Simulation summary

Crystal, Space group, experiment, Functional, Remark, Result
triclinic Zr7MoO16, No. 1, -, r²SCAN, the magnetic order is undecided, maximum local magnetic moment 1.09 μB; magnetic polarization J 0.09 T; energy gain of the FM state over the most stable alternative spin configuration -1 meV per magnetic atom
cubic Fe6Zn2C, No. 225, -, r²SCAN, -, maximum local magnetic moment 2.48 μB; magnetic polarization J 1.69 T; abs((N_↑ − N_↓)/(N_↑ + N_↓)) at EF 44 %; energy gain of the FM state over the most stable alternative spin configuration 36 meV per magnetic atom
triclinic Sr15Cu8MgIr8O48, No. 1, -, PBEsol, -, maximum local magnetic moment 0.88 μB; magnetic polarization J 0.00 T; abs((N_↑ − N_↓)/(N_↑ + N_↓)) at EF 14 %
tetragonal MnPt5Sb, No. 123, -, r²SCAN, -, maximum local magnetic moment 4.16 μB; magnetic polarization J 0.46 T; abs((N_↑ − N_↓)/(N_↑ + N_↓)) at EF 19 %; energy gain of the FM state over the most stable alternative spin configuration 21 meV per magnetic atom
triclinic Rb24Pb7AsF48, No. 1, -, r²SCAN, the magnetic order is undecided, maximum local magnetic moment 0.17 μB; magnetic polarization J 0.01 T; energy gain of the FM state over the most stable alternative spin configuration -1 meV per magnetic atom
V3Sb4, C2/m, -, r²SCAN, -, maximum local magnetic moment 2.08 μB; magnetic polarization J 0.00 T; abs((N_↑ − N_↓)/(N_↑ + N_↓)) at EF 0.00 %
monoclinic KMo(AsO4)2, No. 12, -, r2SCAN+U, -, maximum local magnetic moment 0.56 μB; magnetic polarization J 0.00 T; energy gain of the FM state over the most stable alternative spin configuration -7.6 meV per magnetic atom
rhombohedral Fe3Te4, No. 148, -, r²SCAN, -, maximum local magnetic moment 2.68 μB; magnetic polarization J 0.51 T; abs((N_↑ − N_↓)/(N_↑ + N_↓)) at EF 43 %; energy gain of the FM state over the most stable alternative spin configuration 5 meV per magnetic atom
rhombohedral Y2Co7, No. 166, Y2Co7 (phase not stated): saturation moment per atom = 0.822 μB, r²SCAN, -, maximum local magnetic moment 1.88 μB; magnetic polarization J 0.92 T; abs((N_↑ − N_↓)/(N_↑ + N_↓)) at EF 65 %; energy gain of the FM state over the most stable alternative spin configuration 29 meV per magnetic atom
AgIrF6, R-3, -, r²SCAN, -, maximum local magnetic moment 0.80 μB; magnetic polarization J 0.00 T
rhombohedral NiSc8Al7F48, No. 148, -, r²SCAN, the magnetic order is undecided, maximum local magnetic moment 2.22 μB; magnetic polarization J 0.04 T; energy gain of the FM state over the most stable alternative spin configuration 0.0 meV per magnetic atom
tetragonal YMnSi, No. 129, -, r2SCAN+rVV10, -, maximum local magnetic moment 3.56 μB; magnetic polarization J 0.00 T; abs((N_↑ − N_↓)/(N_↑ + N_↓)) at EF 0.00 %; energy gain of the FM state over the most stable alternative spin configuration -173 meV per magnetic atom